Calculated properties

Formula & System & Functional & Remark & Result \\
\hline
elementary step H$_2$O* + O* → 2OH* on Ti$_5$Si$_3$(0001) with mixed Si/Ti termination & - & rev-vdW-DF2 & this method missed its lab check; the program warned about an electronic state; an adsorbed atom has sunk below the surface; the barrier may be too low, as DFT didn't follow the whole path & reaction barrier referenced to the separately adsorbed reactants 0.90 eV \\
H at an O vacancy site in amorphous Sn Zn oxide with Sn and Zn in the atomic ratio 1:1 & Fermi level at the conduction-band minimum, relative to ½O$_2$ and ½H$_2$ & DD-PBE0 & a learned potential made the glass; not checked against measurements; some of its traps are shallow in r2SCAN, and may ionise in a larger cell & standard deviation of the site-dependent formation energy for the charge state q = -1 0.49 eV \\
periclase (magnesia) & pair made of gallium replacing magnesium and a vacancy on the oxygen sublattice, charge 0, spin 1/2, about C4v symmetry, nucleus: Ga with 5 O at 2.23 to 2.34 Å, part of the defect and with the most spin & r2SCAN on HSE06 geometries & the isotropic part lacks core polarization; in a test radical the isotropic part was over 25% off the all-electron value & ⁶⁹Ga isotropic hyperfine coupling 5274 MHz; axial hyperfine coupling constant b of ⁶⁹Ga (with A∥ = a + 2b) -7.10 MHz \\
ZrO$_2$(-111) (monoclinic), bare then modified, O ⟶ 2 Cl at 3.0 nm⁻² & recoil ejection of ZrCl from the surface, Zr at z$_{top}$ − 2.35 Å (z$_{top}$ = highest atom), ZrCl kicked as one unit along the outward normal with its shared ligands, bonded to the surface via 4 Zr-O, 1 Zr-Cl and 1 Cl-Zr, A = 1.33 nm², T = 0 K, 21.91 eV recoil, single trajectory, fragment = kicked atoms + ligands that went with them − any that came off & r2SCAN molecular dynamics & - & normal-component kinetic energy of the leaving fragment at 9.17 fs 20.07 eV; normal-component kinetic energy of the leaving fragment at 19.05 fs 16.82 eV; normal-component kinetic energy of the leaving fragment at 29.54 fs 13.64 eV; normal-component kinetic energy of the leaving fragment at 40.68 fs 10.65 eV; normal-component kinetic energy of the leaving fragment at 54.04 fs 7.60 eV; normal-component kinetic energy of the leaving fragment at 70.72 fs 5.50 eV \\